Computed values

At the DFT (r2SCAN) level, the (100) surface of Be2Zn3SSe4 (I-4m2) (7.6 Å film) shows an electron affinity of 3.12 eV.
According to PET-OMAD-S (machine-learned potential), Ca₆HfSe₈ (Fm3̄m) has a shear modulus (Hill average) of 26.06 GPa, a Young's modulus (Hill average) of 64.64 GPa, an elastic constant C11 of 92.12 GPa, an elastic constant C12 of 16.18 GPa, an elastic constant C44 of 20.17 GPa and a highest zone-centre vibration of the computed cell of 256.4 cm⁻¹.
At the DFT (PBEsol) level, the (10-10) surface of Y6GaAs2 (P-62m) (20.3 Å film) shows a surface energy of 0.83 J/m2.
According to DFT-LDA, a neutral missing Sb atom (8-fold site) in RbMg₄Sb₃ (R3̄m) (32-atom cell, chemical potentials of the pure elements) has a formation energy of 2.78 eV.
At the PET-MAD-S 1.6 (machine-learned potential) level, Mo₂WVSe₅Te₃ (Pm) (remark: doubtful: it includes the strain energy of another functional's geometry) shows a formation energy of -0.55 eV/atom.
According to hybrid DFT (HSE06), a B dopant on a C site (site 1 of 3) in ZrTi₅C₆ (P3̄m1) (on 1 of 24 sublattice sites) has a density of states within about 0.4 eV of the Fermi level of 0.115 states/eV per atom.
At the DFT (PBEsol) level, a neutral Ge vacancy (3-fold site) in Sr2PdGe2 (C2/m) (30-atom cell, from the pure elements) shows a formation energy of 1.81 eV.
According to r²SCAN+D3(BJ), TiPt3S3Se5 (Cm) has a lattice constant a of 23.08 Å, a lattice constant b of 3.605 Å and a lattice constant c of 6.139 Å.